DFT results

Q: What does r²SCAN+rVV10 shifted to the HSE06 gap give for triclinic C12H12BrPS in P-1?
A: The RI (long-wavelength limit) is 1.84, the electronic dielectric constant is 3.37, the real refractive index (589 nm) is 1.89, the birefringence in the long-wavelength limit is 0.237, the birefringence Δn at 589 nm is 0.266 and the Abbe number is 19.